Calculated properties

Boltzmann equation in r2SCAN run on monoclinic Sr2ScSbO6 finished: r2SCAN direction-averaged lattice thermal conductivity κ_L at room temperature = 3.43 W/(m K)